Simulation summary

We ran DFT-PBEsol on wurtzite GaN with Be on 8.33% of the cation sites and Hf on 8.33% of the cation sites (stress-free, one quasi-random Ga40Be4Hf4N48 cell) (remark: not checked against measurements) and found that its thickness-mode electromechanical coupling coefficient kt² is 2.3 %.